Q: What does LAK ΔSCF on r2SCAN geometries give for an O atom (neighbours Zn at 1.92 Å (which has 3 O), Zn at 1.99 Å (3 O), Zn at 2.01 Å (4 O), Zn at 2.09 Å (4 O); 2.86 Å from the defect) at an O vacancy holding one H (charge -1; as H on metal; the missing O was bonded to 1 Ga and 2 Zn; nearest metals Ga at 1.8 Å, Zn at 1.9 Å, Zn at 2.5 Å, Ga at 2.9 Å and Zn at 3.4 Å) in In-Ga-Zn oxide (amorphous, 1:3:6 metal atomic ratio) (remark: not checked against measurements; a learned potential made the glass; it may ionize in a larger cell; metals trap two of the electrons, and in HSE06 such forms are almost never as stable as charge +1; without the cell's charged background, about 0.2 eV higher per unit of positive charge)?
A: The oxygen 1s core-level binding energy minus its mean value in the film without defects is -0.04 eV.